Calculated properties

1. F⁻-mediated splitting of Sn(OH)3-OSn(OH)3 (SnO2 model cluster) at its Sn–O bond under aqueous conditions, 6 additional explicit water molecules, 1 M etchant, pathway in which the metal first binds the incoming group: ωB97M-V/SMD//B3LYP-D4 (remark: this method missed its lab check; no saddle was found, so a constrained structure stands in for it; includes the metal's uptake of water; the metal may hold too few waters; forms with a further bridge, which can be much lower, were left out) electronic energy of TS2 (Sn-O bond cleavage) relative to the separated reactants -173.3 kJ/mol
2. Si–N bond cleavage in water of the SiRN model cluster Si(SiH3)3–NHSiH3 by HF2⁻, with 3 extra explicit water molecules and 1 M etchant, via an associative route: ωB97M-V/SMD//B3LYP-D4 (remark: this method missed its lab check; no saddle was found, so a constrained structure stands in for it) electronic energy of TS2 (Si-N bond cleavage) relative to the separated reactants -46.9 kJ/mol
3. the aqueous cleavage of the Si-O bond of Si(OH)2-O in the ring Si(OH)2O(SiH2O)2 (a cluster model of strained SiO2) by HF with HCl, 3 further explicit waters, etchant at 1 mol/L, its parts already together, associative path: ωB97M-V/SMD//B3LYP-D4 (remark: this method missed its lab check; the vibrations don't confirm a saddle) electronic energy of TS2 (H transfer) relative to the separated reactants -28.2 kJ/mol
4. the aqueous cleavage of the Si-Si bond of SiF-Si at a corner of a ten-atom cage cut from silicon and capped with H, as on a (111) face (a cluster model of silicon) by water (helped by NH3), 3 further explicit waters, etchant at 1 mol/L, associative path: ωB97M-V/SMD//B3LYP-D4 (remark: this method missed its lab check; no saddle was found, so a constrained structure stands in for it) electronic energy of the second transition state (Si–Si bond breaking) with respect to the isolated reactants -24.8 kJ/mol